Relaxed structures from a DFT study of the Zn vacancy at the Se core of the 30° Shockley partial in ZnSe (F-43m)

They can include metastable forms and reference structures, such as a clean host or a free molecule. Learned potentials proposed many of the starting structures, and made any amorphous part.

The defect in the dipole's cell (Se288Zn287), relaxed in r2SCAN:
575
Lattice="21.4935 -19.6491 0.9503 20.2659 19.6491 -1.1305 0 0 16.0278" pbc="T T T"
Zn 13.333 10.17 -0.465
Zn 27.237 10.265 -0.506
Se 27.249 12.699 -0.464
Se 22.651 6.131 -0.358
Zn 17.967 6.898 -0.368
Zn 24.94 6.975 -0.411
Se 17.982 9.368 -0.392
Se 24.936 9.418 -0.425
Zn 20.292 10.196 -0.379
Se 13.363 12.652 -0.449
Se 20.321 12.655 -0.352
Zn 15.695 13.45 -0.37
Zn 22.635 13.492 -0.375
Zn 22.693 3.681 -0.278
Se 22.684 15.945 -0.303
Zn 18.089 16.75 -0.264
Se 25.252 -0.416 -0.064
Zn 20.584 0.399 -0.062
Zn 27.492 0.471 -0.091
Se 18.322 -0.424 -0.015
Se 23.127 -3.679 0.112
Zn 18.449 -2.858 0.138
Zn 25.429 -2.873 0.123
Se 30.213 -3.618 0.225
Zn 16.231 -6.117 0.292
Zn 30.193 -6.122 0.307
Se 16.176 -3.698 0.255
Zn 11.633 -2.888 0.343
Se 11.626 -10.203 0.49
Se 13.939 -6.992 0.457
Zn 9.304 -6.138 0.57
Se 9.318 -3.706 0.628
Zn 32.566 -2.917 0.571
Zn 9.59 0.347 0.622
Se 37.246 -3.729 0.661
Zn 4.737 -2.86 0.78
Se 39.707 -0.436 0.813
Se 4.824 -0.405 0.919
Se 32.777 -0.419 0.861
Zn 37.426 0.405 0.863
Zn 2.548 0.433 0.972
Se 37.583 2.853 1.069
Zn 5.086 3.703 1.143
Se 9.825 2.784 1.174
Zn 33.081 3.795 1.21
Se 33.063 6.209 1.287
Zn 7.495 6.95 1.288
Zn 30.749 0.672 1.404
Zn 12.238 3.549 1.391
Se 30.752 3.037 1.454
Se 12.154 6.059 1.469
Zn 28.402 7.036 1.466
Se 14.494 9.354 1.546
Se 28.406 9.462 1.485
Se 19.162 6.101 1.642
Se 26.122 6.165 1.588
Zn 14.478 6.867 1.561
Zn 21.46 6.933 1.642
Se 21.464 9.39 1.621
Zn 16.812 10.169 1.607
Zn 23.768 10.232 1.585
Se 16.849 12.64 1.634
Se 23.794 12.681 1.617
Zn 26.107 13.527 1.554
Se 16.891 2.814 1.656
Se 23.885 2.861 1.735
Zn 19.178 3.632 1.713
Zn 26.144 3.728 1.658
Zn 19.17 13.466 1.656
Se 19.23 15.927 1.73
Zn 21.555 16.771 1.714
Se 14.728 -0.463 1.92
Se 21.786 -0.421 1.949
Se 28.714 -0.401 1.936
Zn 16.976 0.345 1.929
Zn 24.055 0.418 1.919
Se 24.235 -16.764 2.086
Zn 19.639 -15.951 2.136
Se 19.636 -3.688 2.147
Se 26.646 -3.663 2.145
Zn 21.925 -2.868 2.104
Se 19.701 -13.503 2.219
Se 26.645 -13.484 2.18
Zn 22.021 -12.67 2.182
Se 22.043 -10.217 2.218
Zn 24.361 -9.398 2.212
Se 24.359 -6.937 2.194
Zn 19.692 -6.128 2.214
Zn 26.675 -6.135 2.223
Zn 28.967 -2.889 2.186
Zn 15.123 -12.65 2.321
Se 29.011 -10.222 2.263
Zn 17.42 -9.393 2.284
Se 17.392 -6.959 2.291
Se 31.36 -6.945 2.329
Zn 15.004 -2.801 2.269
Se 15.11 -10.223 2.389
Zn 31.343 -9.437 2.364
Zn 12.746 -6.085 2.431
Se 12.69 -3.659 2.426
Zn 10.459 -9.38 2.506
Zn 33.7 -6.187 2.501
Se 10.446 -6.953 2.563
Se 33.747 -3.702 2.576
Zn 36.101 -2.912 2.668
Zn 8.223 -2.844 2.669
Se 8.402 -0.4 2.705
Se 5.892 -3.678 2.756
Zn 40.873 0.411 2.829
Se 36.246 -0.443 2.852
Zn 6.107 0.423 2.868
Zn 34.002 0.459 2.886
Se 1.399 -0.419 2.964
Se 6.262 2.878 3.127
Zn 36.478 3.709 3.085
Se 34.152 2.885 3.191
Zn 8.639 3.638 3.157
Se 8.653 6.119 3.285
Zn 31.905 7.033 3.307
Se 11.006 9.379 3.431
Se 13.386 2.778 3.52
Zn 29.547 3.833 3.472
Se 29.584 6.241 3.456
Zn 11 6.886 3.452
Zn 13.335 10.168 3.542
Zn 27.234 10.264 3.501
Se 27.242 12.697 3.548
Zn 15.69 3.598 3.635
Se 15.666 6.08 3.588
Se 22.648 6.129 3.648
Zn 17.974 6.899 3.636
Zn 24.937 6.974 3.595
Se 17.984 9.368 3.614
Se 24.934 9.417 3.583
Zn 20.295 10.198 3.626
Se 13.364 12.65 3.559
Zn 15.696 13.45 3.637
Zn 22.644 13.498 3.629
Se 20.406 2.845 3.735
Se 27.328 2.897 3.667
Zn 22.688 3.678 3.725
Se 20.328 12.658 3.654
Se 22.705 15.952 3.7
Zn 18.091 16.749 3.742
Se 18.285 -0.424 3.945
Se 25.25 -0.417 3.937
Zn 13.677 0.303 3.921
Zn 20.56 0.395 3.92
Zn 27.49 0.472 3.913
Se 20.769 -16.785 4.128
Zn 23.097 -15.945 4.098
Se 23.126 -3.68 4.116
Zn 18.432 -2.858 4.135
Zn 25.428 -2.873 4.128
Se 23.169 -13.49 4.178
Zn 18.565 -12.67 4.232
Zn 25.497 -12.669 4.184
Se 25.527 -10.205 4.215
Zn 20.883 -9.4 4.225
Se 20.868 -6.951 4.214
Se 27.867 -6.924 4.236
Zn 23.174 -6.135 4.191
Se 30.213 -3.619 4.232
Se 16.247 -13.501 4.308
Se 18.571 -10.226 4.278
Zn 27.854 -9.401 4.259
Zn 16.216 -6.132 4.296
Zn 30.194 -6.124 4.314
Se 16.153 -3.707 4.254
Zn 13.938 -9.37 4.387
Se 13.903 -6.94 4.424
Se 11.622 -10.192 4.495
Zn 11.595 -2.846 4.499
Zn 9.294 -6.137 4.587
Zn 32.565 -2.917 4.577
Se 9.295 -3.713 4.663
Se 37.247 -3.73 4.668
Zn 4.764 -2.846 4.778
Se 39.708 -0.438 4.82
Zn 9.51 0.42 4.777
Se 11.663 -0.516 4.913
Se 4.903 -0.391 4.874
Se 32.776 -0.419 4.866
Zn 37.427 0.404 4.87
Zn 2.607 0.425 4.952
Se 37.586 2.851 5.073
Zn 5.103 3.694 5.135
Se 9.77 2.861 5.198
Zn 33.081 3.798 5.215
Se 33.062 6.212 5.29
Zn 7.498 6.946 5.283
Zn 30.748 0.674 5.407
Se 30.752 3.039 5.458
Zn 12.167 3.542 5.465
Se 12.153 6.051 5.478
Zn 28.401 7.035 5.473
Se 28.403 9.46 5.493
Se 26.121 6.164 5.594
Zn 14.477 6.865 5.577
Zn 21.467 6.938 5.65
Se 14.494 9.35 5.555
Se 21.464 9.393 5.629
Zn 16.813 10.168 5.614
Zn 23.769 10.233 5.593
Se 16.851 12.639 5.64
Se 23.791 12.682 5.626
Zn 26.103 13.528 5.565
Se 16.921 2.825 5.685
Se 23.883 2.861 5.738
Zn 19.212 3.65 5.726
Zn 26.143 3.728 5.663
Se 19.167 6.111 5.651
Zn 19.172 13.467 5.661
Se 19.237 15.928 5.735
Zn 21.565 16.775 5.714
Se 21.777 -0.42 5.936
Se 28.715 -0.401 5.939
Zn 24.05 0.417 5.916
Zn 17.155 0.375 5.973
Se 24.251 -16.768 6.088
Zn 19.642 -15.953 6.141
Se 19.63 -3.688 6.139
Se 26.647 -3.663 6.149
Zn 21.922 -2.868 6.103
Se 14.899 -0.442 6.07
Se 19.703 -13.505 6.223
Se 26.651 -13.49 6.18
Zn 22.022 -12.672 6.187
Se 22.045 -10.219 6.222
Zn 24.362 -9.399 6.217
Se 24.36 -6.939 6.198
Zn 19.689 -6.131 6.213
Zn 26.675 -6.135 6.228
Zn 28.967 -2.888 6.191
Zn 15.119 -12.637 6.319
Se 29.011 -10.224 6.267
Zn 17.416 -9.394 6.287
Se 17.387 -6.958 6.293
Se 31.36 -6.948 6.336
Zn 14.995 -2.863 6.265
Se 15.099 -10.206 6.375
Zn 31.344 -9.441 6.371
Zn 10.456 -9.382 6.516
Zn 33.699 -6.188 6.507
Zn 12.77 -6.14 6.473
Se 12.722 -3.732 6.515
Se 10.45 -6.958 6.575
Se 33.746 -3.703 6.582
Zn 36.1 -2.913 6.674
Zn 8.205 -2.834 6.69
Se 5.879 -3.678 6.772
Se 8.304 -0.388 6.799
Zn 40.892 0.409 6.825
Se 1.426 -0.414 6.947
Se 36.243 -0.444 6.857
Zn 6.036 0.434 6.917
Zn 33.999 0.459 6.891
Se 6.239 2.89 7.146
Zn 36.477 3.708 7.086
Se 34.151 2.885 7.195
Zn 8.604 3.677 7.194
Se 8.643 6.146 7.302
Zn 31.906 7.027 7.313
Se 11.006 9.374 7.439
Se 13.371 2.764 7.541
Zn 29.548 3.83 7.478
Se 29.584 6.239 7.462
Zn 10.999 6.879 7.466
Zn 13.334 10.167 7.55
Zn 27.236 10.267 7.509
Se 15.661 6.069 7.599
Zn 17.971 6.895 7.647
Zn 24.941 6.977 7.602
Se 17.98 9.364 7.622
Se 24.936 9.42 7.59
Zn 20.291 10.195 7.633
Se 13.364 12.648 7.565
Se 27.246 12.701 7.556
Zn 15.695 13.449 7.643
Zn 22.637 13.496 7.637
Se 20.421 2.849 7.749
Se 27.328 2.896 7.671
Zn 15.691 3.587 7.662
Zn 22.702 3.684 7.735
Se 22.652 6.133 7.656
Se 20.323 12.655 7.661
Se 22.694 15.949 7.71
Zn 18.09 16.75 7.744
Se 25.251 -0.417 7.936
Zn 20.619 0.402 7.939
Zn 27.491 0.472 7.915
Se 18.353 -0.432 7.983
Zn 13.562 0.306 7.98
Se 20.774 -16.786 8.133
Zn 23.103 -15.948 8.098
Se 23.128 -3.68 8.114
Zn 18.455 -2.875 8.145
Zn 25.43 -2.873 8.132
Se 23.17 -13.492 8.182
Zn 18.565 -12.673 8.235
Zn 25.499 -12.673 8.185
Se 25.527 -10.208 8.221
Zn 20.884 -9.402 8.227
Se 20.87 -6.953 8.213
Se 27.866 -6.924 8.242
Zn 23.176 -6.136 8.194
Se 30.212 -3.617 8.238
Se 16.246 -13.502 8.302
Se 18.572 -10.23 8.278
Zn 27.853 -9.402 8.263
Zn 16.227 -6.134 8.307
Zn 30.191 -6.12 8.318
Se 16.17 -3.704 8.265
Zn 13.948 -9.399 8.401
Se 11.625 -10.199 8.5
Se 13.928 -6.974 8.456
Zn 11.608 -2.835 8.538
Zn 9.299 -6.133 8.593
Zn 32.565 -2.916 8.583
Se 9.303 -3.706 8.675
Se 37.247 -3.731 8.673
Zn 4.749 -2.851 8.791
Se 39.709 -0.436 8.814
Zn 9.504 0.411 8.801
Se 4.863 -0.395 8.912
Se 32.776 -0.419 8.873
Zn 37.428 0.406 8.87
Zn 2.576 0.428 8.969
Se 37.584 2.854 9.077
Se 11.645 -0.528 9.156
Se 9.757 2.858 9.208
Zn 5.084 3.704 9.151
Zn 33.08 3.791 9.221
Se 33.063 6.204 9.297
Zn 7.487 6.959 9.302
Zn 30.746 0.67 9.415
Se 30.75 3.035 9.465
Zn 12.156 3.516 9.507
Se 12.151 6.032 9.49
Zn 28.404 7.033 9.479
Se 28.407 9.458 9.498
Se 26.124 6.165 9.601
Zn 14.472 6.858 9.592
Se 14.49 9.344 9.562
Se 21.462 9.392 9.636
Zn 16.809 10.164 9.623
Zn 23.767 10.232 9.599
Se 16.845 12.635 9.647
Se 23.788 12.681 9.633
Zn 26.1 13.526 9.571
Se 16.922 2.819 9.698
Se 23.892 2.863 9.747
Zn 19.215 3.648 9.738
Zn 26.15 3.729 9.671
Se 19.165 6.108 9.66
Zn 21.466 6.937 9.658
Zn 19.166 13.464 9.668
Se 19.224 15.925 9.741
Zn 21.547 16.772 9.721
Se 28.71 -0.401 9.946
Zn 24.077 0.42 9.927
Se 21.811 -0.421 9.952
Zn 17.174 0.367 9.982
Se 24.237 -16.766 10.1
Zn 19.641 -15.952 10.144
Se 19.655 -3.698 10.143
Zn 21.942 -2.87 10.11
Se 14.917 -0.447 10.074
Se 19.701 -13.503 10.229
Se 26.643 -13.483 10.191
Zn 22.022 -12.671 10.19
Se 22.043 -10.217 10.229
Zn 24.361 -9.399 10.222
Se 24.358 -6.937 10.205
Zn 19.703 -6.14 10.22
Zn 26.674 -6.136 10.235
Se 26.644 -3.663 10.156
Zn 28.965 -2.888 10.198
Zn 15.126 -12.663 10.323
Se 29.008 -10.215 10.277
Zn 17.424 -9.404 10.292
Se 17.403 -6.97 10.295
Se 31.359 -6.94 10.34
Zn 15.025 -2.865 10.292
Se 15.115 -10.238 10.378
Zn 31.34 -9.43 10.371
Zn 10.462 -9.39 10.521
Zn 12.78 -6.156 10.487
Zn 33.699 -6.185 10.513
Se 12.742 -3.741 10.546
Se 10.456 -6.965 10.578
Se 33.747 -3.701 10.588
Zn 36.102 -2.911 10.679
Zn 8.201 -2.841 10.697
Se 5.875 -3.679 10.783
Se 8.295 -0.391 10.841
Zn 40.866 0.412 10.831
Se 36.248 -0.442 10.862
Zn 6.019 0.436 10.939
Zn 34.002 0.457 10.898
Se 1.392 -0.417 10.953
Zn 36.479 3.706 11.096
Se 6.23 2.89 11.156
Se 34.151 2.884 11.203
Zn 8.598 3.668 11.213
Se 8.638 6.141 11.31
Zn 31.905 7.018 11.32
Se 11.001 9.391 11.437
Zn 29.548 3.827 11.486
Se 29.583 6.235 11.469
Zn 10.986 6.904 11.457
Zn 27.234 10.256 11.513
Se 13.364 2.724 11.579
Se 15.655 6.062 11.608
Zn 24.942 6.975 11.608
Se 17.977 9.36 11.629
Se 24.933 9.416 11.596
Zn 13.333 10.171 11.555
Zn 20.288 10.192 11.641
Se 13.363 12.652 11.571
Se 27.239 12.689 11.561
Zn 22.631 13.492 11.643
Se 27.329 2.895 11.681
Zn 15.684 3.577 11.684
Zn 22.706 3.685 11.741
Se 22.653 6.133 11.662
Zn 17.966 6.89 11.657
Se 20.318 12.652 11.668
Zn 15.694 13.45 11.65
Se 22.677 15.945 11.715
Se 20.428 2.851 11.755
Zn 18.088 16.75 11.754
Zn 20.641 0.407 11.945
Zn 27.493 0.471 11.929
Se 18.387 -0.439 11.975
Se 25.253 -0.416 11.955
Se 20.764 -16.784 12.141
Zn 23.091 -15.942 12.107
Se 23.129 -3.679 12.13
Zn 18.483 -2.877 12.146
Zn 25.431 -2.873 12.142
Se 23.166 -13.487 12.19
Zn 18.565 -12.673 12.244
Zn 25.494 -12.666 12.196
Se 25.525 -10.202 12.229
Zn 20.884 -9.401 12.238
Se 20.87 -6.952 12.228
Zn 23.176 -6.135 12.205
Se 30.212 -3.617 12.245
Zn 13.896 0.341 12.173
Se 16.247 -13.505 12.318
Se 18.572 -10.23 12.291
Zn 27.853 -9.4 12.276
Se 27.865 -6.922 12.251
Zn 16.247 -6.15 12.312
Zn 30.192 -6.121 12.327
Se 16.212 -3.725 12.259
Zn 13.959 -9.442 12.399
Se 13.957 -7.025 12.438
Se 11.626 -10.21 12.507
Zn 9.295 -6.166 12.596
Zn 11.62 -3.008 12.612
Zn 32.565 -2.916 12.591
Se 9.286 -3.735 12.682
Se 37.245 -3.729 12.68
Zn 4.727 -2.853 12.793
Se 39.706 -0.436 12.829
Se 4.811 -0.397 12.907
Se 32.778 -0.419 12.881
Zn 9.333 0.443 12.902
Zn 37.425 0.405 12.882
Zn 2.534 0.434 12.969
Se 37.582 2.852 13.088
Se 9.78 2.855 13.21
Zn 5.077 3.71 13.16
Zn 33.081 3.792 13.23
Se 11.542 -0.582 13.256
Se 33.063 6.206 13.307
Zn 7.494 6.948 13.318
Zn 30.75 0.671 13.424
Se 30.752 3.036 13.474
Se 12.14 6.089 13.472
Zn 28.401 7.028 13.487
Se 28.402 9.452 13.505
Zn 12.224 3.598 13.574
Se 26.121 6.162 13.609
Zn 14.474 6.872 13.601
Se 14.492 9.357 13.566
Se 21.461 9.391 13.642
Zn 16.812 10.169 13.63
Zn 23.765 10.226 13.606
Se 23.78 12.673 13.638
Zn 26.09 13.508 13.576
Se 16.93 2.817 13.699
Zn 19.207 3.65 13.74
Zn 26.146 3.727 13.68
Se 19.168 6.111 13.665
Zn 21.466 6.937 13.664
Se 16.847 12.64 13.654
Zn 19.168 13.466 13.677
Zn 21.549 16.775 13.733
Se 23.888 2.861 13.757
Se 19.225 15.927 13.75
Zn 17.158 0.342 13.944
Zn 24.063 0.419 13.944
Se 21.794 -0.418 13.978
Se 28.715 -0.401 13.957
Se 24.228 -16.763 14.107
Zn 21.934 -2.866 14.124
Zn 19.637 -15.951 14.155
Se 19.7 -13.503 14.239
Se 26.642 -13.48 14.199
Zn 22.02 -12.669 14.201
Se 22.042 -10.216 14.239
Zn 24.36 -9.397 14.233
Se 24.358 -6.936 14.215
Zn 19.698 -6.13 14.234
Zn 26.674 -6.134 14.244
Se 19.646 -3.689 14.169
Se 26.645 -3.662 14.167
Zn 28.967 -2.889 14.207
Zn 15.084 -2.791 14.249
Se 14.935 -0.404 14.198
Zn 15.125 -12.656 14.339
Se 29.01 -10.223 14.287
Zn 17.421 -9.4 14.305
Se 17.4 -6.966 14.316
Se 31.359 -6.944 14.349
Se 15.11 -10.23 14.404
Zn 31.342 -9.436 14.384
Zn 10.457 -9.404 14.528
Zn 12.802 -6.263 14.463
Zn 33.699 -6.186 14.521
Se 12.857 -3.863 14.488
Se 10.456 -6.98 14.582
Se 33.746 -3.702 14.596
Zn 8.156 -2.878 14.696
Zn 36.1 -2.912 14.688
Se 5.843 -3.7 14.781
Se 8.133 -0.429 14.827
Zn 40.87 0.411 14.846
Se 36.246 -0.443 14.872
Zn 5.904 0.466 14.942
Zn 34.001 0.458 14.907
Se 1.398 -0.414 14.977
Zn 36.478 3.707 15.106
Se 6.229 2.898 15.16
Se 34.151 2.884 15.212
Zn 8.626 3.639 15.224
Se 8.648 6.118 15.323
Zn 31.906 7.023 15.329
Se 13.366 2.71 15.501
Zn 29.548 3.829 15.494
Se 29.584 6.237 15.478
Zn 10.999 6.889 15.478
Se 11.003 9.383 15.451
Zn 15.604 3.574 15.643
Se 15.666 6.075 15.605
Se 11.77 -0.509 15.703
Se 27.328 2.895 15.689
Se 20.415 2.848 15.762
Se 20.764 -16.785 16.15
Zn 23.09 -15.942 16.119
Se 23.166 -13.487 16.199
Zn 25.494 -12.669 16.207
Se 25.526 -10.205 16.237
Zn 20.883 -9.398 16.247
Se 20.869 -6.95 16.239
Zn 23.175 -6.134 16.214
Se 16.247 -13.503 16.33
Zn 18.564 -12.671 16.254
Se 18.572 -10.228 16.301
Zn 27.853 -9.4 16.282
Se 27.866 -6.923 16.258
Zn 13.953 -9.413 16.428
